Calculated properties

At the r2SCAN+rVV10 level, a Pca2_1 HfO2 (001) slab in vacuum (2 cation layers) ([001] polar axis, adsorbate-free, equilibrium in-plane lattice, areas and face polarity taken before relaxation) (remark: not checked against measurements) shows a relative energy of the parent bulk polymorph, referenced to bulk monoclinic P21/c of 44.8 meV per cation.
At the LDA on r2SCAN+rVV10 geometries level, a free-standing (011) film of 8 cation layers cut from polar orthorhombic (Pca21) ZrO2 (polar axis c, 1×2 cell, with 1 × (OH⁻ added on the positive face and H⁺ added on the negative face) per 76 Å² cell) (remark: not checked against measurements) shows a relative energy of the parent bulk polymorph, referenced to bulk monoclinic P21/c of 40.1 meV per cation.